Simulation summary

## amorphous HfO2 with 6.7×10¹⁴ OH/cm², reaction O-H* + HfCpCl3 → O-Hf(C5H5)Cl2* + HCl (HfCpCl3 = trichloro(cyclopentadienyl)hafnium) at a full inhibitor layer of acetic acid (bound by AcOH + OH* → C2H3O2* + H2O; 6.7 per nm²), less one molecule per cell,, supercell area of 1.19 nm²
HSE06-D3(BJ)//r2SCAN+rVV10 results
remark: not checked against measurements; a surface atom is drawn up, over an unknown barrier; from a constrained structure, not a true saddle; one patch of a glass that a learned potential made
transition-state energy (relative to the separated reactants): 1.17 eV
activation barrier (from the adsorbed state): 2.45 eV
shift of the transition-state energy by the inhibitor (inhibited less uninhibited surface, each at its best site): 2.58 eV

## pristine (100) surface of TiN, reaction Y(MeCp)3 → Y(MeCp)2* + MeCp* (Y(MeCp)3 = tris(methylcyclopentadienyl)yttrium) at a full inhibitor layer of butanethiol (bound by BuSH → C4H9S* + ½ H2; 5.6 per nm²), supercell area of 1.78 nm²
r2SCAN+rVV10 results
remark: not checked against measurements; a structure isn't fully relaxed; a surface atom is drawn up, over an unknown barrier; from a constrained structure, not a true saddle; its electronic state is in doubt; the reference layer relaxed to a lower form
transition-state energy (relative to the separated reactants): 7.58 eV
activation barrier (from the adsorbed state): 8.16 eV
shift of the transition-state energy by the inhibitor (inhibited less uninhibited surface, each at its best site): 8.21 eV

## clean (110) surface of tungsten, reaction WCl5 → WCl4* + Cl* at a full inhibitor layer of butanethiol (bound by BuSH → C4H9S* + ½ H2; 6.1 per nm²), 1.48 nm² periodic slab, gas held at 10 Pa
transition-state theory on r2SCAN+rVV10 results
remark: not checked against measurements; from a constrained structure, not a true saddle; the adsorbed precursor is ionized, so this holds only at about one per cell; the inhibitors move aside, over an unknown barrier; the top may be a constrained point on the way into the layer; with estimated vibrations
log10 of the rate constant of the reaction from the adsorbed state in s⁻¹ (400 °C): -10.5

## amorphous SiO2 with 4.1 OH per nm², reaction O-H* + RuCpEt(CO)2 → O-Ru(C5H5)(CO)2* + C2H6 (RuCpEt(CO)2 = dicarbonyl(cyclopentadienyl)(ethyl)ruthenium) at a full inhibitor layer of acetic acid (bound by AcOH + OH* → C2H3O2* + H2O; 3.4 per nm²), 1.45 nm² cell
ωB97M-V//r2SCAN+rVV10 results
remark: not checked against measurements; a higher saddle may lie on the way; a spectator ligand has slipped on or left its metal; an unconfirmed saddle; one patch of a glass that a learned potential made; the slab has a lower form
transition-state energy (relative to the separated reactants): 2.68 eV
activation barrier (from the adsorbed state): 3.47 eV
shift of the transition-state energy by the inhibitor (inhibited less uninhibited surface, each at its best site): 2.62 eV

## bare Ru(0001), reaction Ru(tmm)(CO)3 → Ru(tmm)(CO)2* + CO* (Ru(tmm)(CO)3 = tricarbonyl(trimethylenemethane)ruthenium) at a full inhibitor layer of p-toluidine (bound by toluidine → C7H8N* + ½ H2; 1.9 per nm²), 1.57 nm² cell
optB88-vdW//r2SCAN+rVV10 results
remark: not checked against measurements; from a constrained structure, not a true saddle; the inhibitors move aside, over an unknown barrier; the top may be a constrained point on the way into the layer
transition-state energy (relative to the separated reactants): 0.27 eV
shift of the transition-state energy by the inhibitor (inhibited less uninhibited surface, each at its best site): 3.42 eV

## bare Cu(111), reaction [C3H7O]* + HfCp(NMe2)3 → NMe2* + [C3H7O]Hf(C5H5)(NMe2)2 (HfCp(NMe2)3 = (cyclopentadienyl)tris(dimethylamido)hafnium) at a full inhibitor layer of isopropanol (bound by iPrOH → C3H7O* + ½ H2; 3.4 per nm²), less one molecule per cell,, 1.48 nm² cell, gas at 10 Pa
transition-state theory on optB88-vdW//r2SCAN+rVV10 results
remark: not checked against measurements; a lower path may exist; with estimated vibrations
Arrhenius activation energy of the reaction from the adsorbed state (250 °C): 1.68 eV
log10 of the rate constant of the reaction from the adsorbed state in s⁻¹ (250 °C): -6.4
log10 of the reverse rate constant in s⁻¹ (250 °C): -1.8
log10 of the reaction probability per collision (250 °C): -14.2